Ni₃Bi₂Te₂ (001) surface (C2/m), 11.5 Å thick layer / LDA / work function: 4.54 eV
La₂PtAl₆Si₄ (10-11) surface (R-3m), 10.8 Å thick layer / r²SCAN / work function: 3.54 eV
LaRhGa (P4/nmm), (100) surface, 8.6 Å film / HSE06 / work function: 3.25 eV
CaMgAl (10-10) surface (P-62m), 6.8 Å thick layer / SG4 / work function: 2.88 eV
Hf4TiZn5 (P4/mmm), (101) surface, 12.6 Å film / r²SCAN / work function: 3.98 eV
HfPd2Cu (I4/mmm), (100) surface, 7.9 Å film / r²SCAN / work function: 4.28 eV
NbW₃S₈ (Pm), two-dimensional (2D) nanosheet, 2L / v2-sregTM / work function: 5.87 eV
TiRu₂Si, (110)-oriented slab, thickness ≈ 15 Å, Sn substituted for the outermost Si / PBEsol / work function: 4.35 eV
CoPt2Cu2 (R-3m), (10-11) surface, 9.2 Å film / PBEsol / work function: 5.09 eV
CaPd₄In₂ (100) surface (I4/mcm), 7.9 Å thick layer / HISS / work function: 4.28 eV
Cu3Au-type PuPd₃ (111) surface, 4.7 Å thick layer / MS0 / work function: 3.94 eV
PtCu (Pmc21), (110) surface, 7.9 Å film / r²SCAN / work function: 5.00 eV
UAuSn (11-20) surface (P6₃/mmc), 5.0 Å thick layer / r²SCAN / work function: 4.04 eV
CaZn (11-20) surface (R-3m), 8.7 Å thick layer / PBEsol / work function: 3.29 eV
CaLa5 (P4/mmm), (110) surface, 10.3 Å film / r²SCAN+SOC / work function: 2.75 eV
MoNiAu₂ (110) surface (P4mm), 5.8 Å thick layer / r²SCAN+rVV10 / work function: 4.88 eV